Computed values

| compound | space group | system | method | remark | result |
|---|---|---|---|---|---|
| double perovskite tricalcium tungstate | - | N-on-O substitution (N_O), atomic position 4e: 0.26, 0.73, 0.43 | r2SCAN with HSE06 band edges | - | luminescence band width at 300 K for capture of an electron by the defect with charge 0 0.76 eV |
| Eu2Co(SO4)2(TeO3)2 | P-1 | (010) slab, outermost layer 2 O, subsurface O | r²SCAN | - | mean tensile surface stress (τ11 + τ22)/2 0.4 N/m |
| ThNF | R-3m | Gd on Th's site | HSE06 | 4f levels left out | acceptor level (0/-) above Ev 0.04 eV; acceptor level (0/-) below Ec 3.24 eV |
| MgCdTe2 | Pmc21 | (010) surface, ending in CdTe over MgTe | r2SCAN+rVV10 | - | E_surf 0.35 J m⁻² |
| tetragonal strontium titanate | - | Fe-on-Ti substitution (Fe_Ti) | HSE06 | sensitive to the host's soft mode; the perfect host can distort, which the reference lacks; shallow levels aren't counted | max. stable charge state 1 e; min. stable charge state -2 e |
| GaN (gallium nitride) | - | Cd-vacancy pair (Cd_Ga–V_Ga) | HSE06 | Cd_Ga–v_Ga(+2) can rearrange into a lower defect; the host may rearrange around Cd_Ga–v_Ga(+2); Cd_Ga–v_Ga can rearrange into a lower defect | μ_spin(q = +2) 2 μB |
| D8m pentamolybdenum trisilicide | - | Sb as a dilute alloying solute | r²SCAN | it replaces Si; with a chemical potential of -0.75 eV for the replaced atom | enthalpy of solution from the pure element 1.55 eV |
| Ca3SiO | Pnma | (010) surface, ending in half a plane of Ca over O, from the bulk band edges | r²SCAN | The ionisation energy lies outside the usual range, so it may be wrong | ionization energy 1.55 eV |
| ZrSiO4 (zirconium silicate) | I4_1/amd | interstitial H atom (H_i) | PBE0 | - | transition level (+/-) above Ev 5.12 eV |
| Zr3Cu4Si6 | I4/mmm | (101) slab, outermost layer Si, subsurface Cu and Zr | r²SCAN | - | work function 4.81 eV |
| bromellite (beryllium oxide) | - | F-F pair (F_O–F_O) | PBE0 | F_O–F_O(-4) may not be converged; the host may rearrange around F_O–F_O(-4); some electrons of F_O(-3) may be the host's own | E_bind (energy released on pairing) for (F_O–F_O)[4-] formed from F_O[3-] + F_O[-] 1.23 eV |
| Nb2Se9 | P-1 | (01-1) slab, outermost layer 3 Se, subsurface 2 Se, from the bulk band edges | r2SCAN+rVV10 | - | ionization energy 5.01 eV |